Compound & Symmetry & Functional & V_zz at the Ra nucleus [×10²¹ V/m²] & EFG asymmetry (Ra) & V_zz at the Cr nucleus [×10²¹ V/m²] & EFG asymmetry (Cr) & Absolute value of eQV_zz/h at the chromium nucleus [MHz] & Highest NQR transition frequency for Cr [MHz] \\
\hline
RaCrTeO₆ & #5 & r²SCAN & -29.4 & 0.15 & -7.66 & 0.08 & 27.8 & 13.9 \\